DFT results

Compound & Space group & Case & Theory & Result \\
\hline
YTh2MnC3 & P4/mmm & double counting: fixed, bands: r2scan, kelvin: 600 & r2SCAN+DMFT at 600 K with a fixed double counting & magnetic ions' share of the states at the poorer edge of the gap by DMFT, taken as 0 if there is no gap or a wide band sets it 0.00 % \\
spinel Co$_2$ZnS$_4$ & - & - & r2SCAN & formation energy -0.65 eV per atom \\